Simulation summary

formula, space group, case, functional, remark, result
PbY2Te4, "P2/m, #10", -, r2SCAN+rVV10, -, net moment 0.00 μB per atom
SrGa2O(BO3)2, "R-3c, #167", "neutral O vacancy defect, oxygen chemical potential at its upper limit", r2SCAN+rVV10, -, defect formation energy 3.17 eV
Hf7TiO16, "Fm-3m, #225", compare: mixture, RPBE against the same mixture relaxed again, -, energy in RPBE above the mixture of its competing phases 149 meV per atom
Sc4GaS3, "I4/mmm, #139", (100)-oriented surface, r2SCAN, -, work function 3.45 eV
Th3IrTe2, "C2/m, #12", -, r2SCAN+rVV10, -, volume 30.6 Å³ per atom
Ruddlesden-Popper Ca2MnO4, "I4_1/acd, #142", -, r2SCAN, -, shear modulus 85 GPa; Young's modulus 217 GPa
SrCa2O3, P-3m1, -, G0W0 from r2SCAN (with r2SCAN's spin-orbit coupling added), -, calculated least direct gap by G0W0 with spin-orbit coupling 6.32 eV; calculated excess of the least direct gap over the band gap by G0W0 with spin-orbit coupling 0.33 eV
CeMn2Ge4O12, P4/nbm, -, r2SCAN+U, -, energy of formation -2.25 eV per atom
KEuAsSe3, P21/c, -, r2SCAN+rVV10, -, energy of formation -1.25 eV per atom
tetragonal SiS2, -, -, HSE06, -, calculated band gap 4.28 eV
Sc5Ge2, "C2/c, #15", (111)-oriented surface, "PET-MAD, on structures that it relaxed and DFT didn't", "on (111), next to Sc", "barrier to splitting adsorbed NH3 by a learned potential, which relaxed the structures 0.61 eV; transition-state energy for splitting NH3 by a learned potential, which relaxed the structures -0.606 eV; energy of NH3's fragments side by side by a learned potential, which relaxed the structures -3.27 eV"
SnGeO4, Cmmm, (100) surface, the study of adsorption in HSE06+D4 (starting from r2SCAN's structures), -, adsorption energy of CO by HSE06+D4 -0.72 eV
KY2AgS4, "Cmcm, #63", -, "r2SCAN+rVV10, without spin-orbit coupling, averaged at 300 K, over all directions", -, mean hole mass 0.85 mₑ
Y4AlN3, P63/mmc, -, r2SCAN+rVV10, -, volume 17.4 Å³ per atom
Sc4AsTe3, "Cmmm, #65", -, r2SCAN+rVV10, "metallic, and in good metals electrons carry most of the heat", electronic thermal conductivity by Wiedemann Franz at 300 K (r2SCAN) 16.00 W/(m K); Debye mean of the sound speeds 3.04 km/s; highest sound speed in any direction 5.55 km/s; lowest sound speed in any direction 2.32 km/s; acoustic impedance of a polycrystal 26.8 MRayl; least lattice thermal conductivity at 300 K by Cahill's model 0.65 W/(m K)
Cs3Hg2MnCl9, "P-3m1, #164", -, HSE06+D3, -, volume 28.1 Å³ per atom